DFT-r2SCAN run on CdNi4Zr [F-43m, no. 216] finished: wavelength of the dip in reflectivity = 530 nm, reflectance at the dip = 48 %
DFT-r2SCAN run on AgLa2Ni4Sb3 [P-4m2, no. 115] finished: wavelength of the dip in reflectivity = 400 nm, reflectance at the dip = 34 %